Computed values

| crystal | system | functional | remark | core-level Hf 4f7/2 binding energy (from the vacuum level of the adsorbate-free surface, calibrated to one measured line) [eV] |
|---|---|---|---|---|
| amorphous HfO2 with 6.7 OH per nm² | surface Hf atom (bonded to 6 O, and to I of the adsorbate; 3.2 Å below the adsorbate-free surface's top heavy atom) beside reacted SiI4 (split into I3Si (on O) and I (on Hf)), coverage 0.84 per nm² | HSE06 ΔSCF on r2SCAN+rVV10 geometries | its lab check passed, but had no case like this; one small patch, and a learned potential made the glass; its calibration, in a metal, may not carry over; other products may be lower; less sure for a transition metal in a compound | 20.83 |